Compound & Space group & Case & Functional & Energy in LDA above the mixture of its competing phases [meV per atom] \\
\hline
CaSc2O4 & Pnma & compare: mixture & LDA against the same mixture relaxed again & -21 \\
Ag$_{17}$In$_{9}$ & Cm & compare: mixture & LDA against the same mixture relaxed again & 2 \\
half-Heusler ScAuSn & F$\bar{4}$3m & compare: mixture & LDA against the same mixture relaxed again & -129 \\
LiMgPdSb & F-43m & compare: mixture & LDA against the same mixture relaxed again & 55 \\
Y$_{4}$Si$_{3}$ & I$\bar{4}$3d & compare: mixture & LDA against the same mixture relaxed again & 45 \\
MgSnSb$_{2}$ & I$\bar{4}$2d & compare: mixture & LDA against the same mixture relaxed again & 53 \\
Heusler Au2ZrIn & Fm-3m & compare: mixture & LDA against the same mixture relaxed again & 19 \\
V$_{4}$GaC$_{2}$ & Cmcm & compare: mixture & LDA against the same mixture relaxed again & 53 \\
Ti$_{2}$NbO$_{6}$ & P$\bar{3}$1m & compare: mixture & LDA against the same mixture relaxed again & 36 \\
Nb$_{4}$CoSi & P4/mcc & compare: mixture & LDA against the same mixture relaxed again & 32 \\
Cd$_{2}$Nb$_{2}$O$_{7}$ (cadmium pyroniobate) & Fd$\bar{3}$m & compare: mixture & LDA against the same mixture relaxed again & 17 \\
Cr4Al13Si4 & F-43m & compare: mixture & LDA against the same mixture relaxed again & -115 \\